Q: What does DFT-r2SCAN give for the exchange of a solute V atom with a neighboring Ru vacancy in hexagonal Ru in P6_3/mmc (2.7 Å hop along (1, 1, 0) in fractional coordinates) (remark: not checked against measurements)?
A: The migration barrier is 1.39 eV.

Task: estimate the DFT-HSE06 result for the complex formed by a Sc vacancy defect and interstitial H in bixbyite Sc2O3 (energetically preferred configuration in each charge state) (remark: the pair may not be bound; its two charges lie on unlike sites or axes; not checked against measurements).
Answer: defect level E(-2/-4) − Ev, hydrostatic strain with ΔV/V₀ = -1.5% 5.294 eV, defect level E(-2/-4) − Ev, hydrostatic strain with ΔV/V₀ = +1.5% 5.104 eV, thermodynamic transition level -2/-4 above the valence band edge for -2% biaxial strain on (001), in the most stable defect orientation 5.311 eV, thermodynamic transition level -2/-4 above the valence band edge for +2% biaxial strain on (001), in the most stable defect orientation 5.002 eV, Fermi level above EV at which the stable charge state changes between -2 and -4, for the lowest-energy defect orientation at -1% strain under uniaxial stress along [110] 5.218 eV and Fermi level above EV at which the stable charge state changes between -2 and -4, for the lowest-energy defect orientation at +1% strain under uniaxial stress along [110] 5.149 eV

Task: estimate the DFT-HSE06 result for Ca on Hf's site in monoclinic HfO2 in P21/c (charge -2).
Answer: 4th shortest Ca–O interatomic distance 2.31 Å, bond-stretching force constant k between Ca and its 4th closest O atom 2.3 eV/Å², calcium–oxygen separation for the 5th to 6th closest neighbouring oxygen atoms 2.34 Å, radial spring constant between calcium and the 5th to 6th closest oxygen atoms 1.9 eV/Å², 7th shortest Ca–O interatomic distance 2.39 Å and bond-stretching force constant k between Ca and its 7th closest O atom 1.1 eV/Å²

Task: estimate the PBEsol ΔSCF on r2SCAN+rVV10 geometries result for an N atom (in AlClH2N; bonded to 2 H and Al; accepting 2 H bonds from N, donating an H bond to N) of the adsorbed product of the step N-AlMeCl* + NH3 → N-AlCl(NH2)* + CH4 (earlier: AlMe2Cl monomer binds at N-H and loses Me as CH4) on NH2/H-terminated AlN(10-10) (one NH2 on each top-layer Al, one H on each top-layer N) (1.08 nm⁻² coverage) (remark: not checked against measurements; the product may have lower forms).
Answer: N 1s chemical shift referenced to the nitrogen atom bonded to 3 H in the free NH3 molecule -3.65 eV

Q: What does r2SCAN-D4//ωB97X-D3(BJ) give for gaseous MoCl3(PMe3) (name: trichloro(trimethylphosphine)molybdenum) (remark: a ground state's spin is unsure)?
A: The doublet–quartet electronic energy gap (ED − EQ) is 0.14 eV.

Task: estimate the transition-state theory on r2SCAN+rVV10 result for the reaction [C5H7O2]* + Hf(NEtMe)4 → NEtMe* + [C5H7O2]Hf(NEtMe)3 (Hf(NEtMe)4 = tetrakis(ethylmethylamido)hafnium) at a full inhibitor layer of acetylacetone (enol) (bound by Hacac + NH2* → C5H7O2* + NH3; 3.4 per nm²), less one molecule per cell, on amorphous Si3N4 with 4.3 NH2 and 4.3 NH per nm² (1.16 nm² cell, gas at 10 Pa) (remark: not checked against measurements; crowded by its periodic images; from a constrained structure, not a true saddle; its edge-sharing tetrahedra may be unusually reactive; one patch of a glass that a learned potential made; the slab has a lower form; with estimated vibrations).
Answer: base-10 logarithm of the Arrhenius A factor for reaction from the adsorbed precursor state in s⁻¹ at 250 °C 13.1 and log10 of the rate constant from the adsorbed state in s⁻¹ at 250 °C -25.7

Task: estimate the DFT-HSE06 result for K incorporated on the In sublattice in rhombohedral ZnInGaO4 in R3m (remark: may be too deep).
Answer: zero-phonon energy for electron capture at a centre of charge -1 2.05 eV, Franck–Condon relaxation energy on electron trapping by the -1 charge state 1.05 eV, average phonon energy for electron capture in charge state -1 43 meV, lower bound on the Huang–Rhys factor S for electron capture in charge state -1 24.5, classical energy barrier to non-radiative electron capture by the defect in charge state -1 0.24 eV and PL band maximum ħω_max for radiative capture of a CBM electron in charge state -1 1.00 eV

Q: What does DFT-r2SCAN give for substitutional Sb on the Si site at the (4,2) single Shockley stacking fault on the (0001) plane in hexagonal SiC in P6_3mc (polytype 6H, Zhdanov numbers along the outward normal of the Si face, net charge +1)?
A: The net atomic charge of Sb from Bader analysis, site nearest the fault plane is 1.77 e, the nearest-neighbour distance of Sb at the site closest to the fault plane is 2.058 Å, the Bader charge of Sb far from the fault is 1.80 e and the nearest-neighbor distance of Sb far from the fault is 2.057 Å.